DFT results

Within DFT (PBEsol), a (100) thin film of ordered Cs0.6Rb0.4I (approx. thickness: 8 Å, orientation: {211} (parent cubic basis), substitution: K for outermost Cs) is found to have an ionization potential (IP) of 5.08 eV.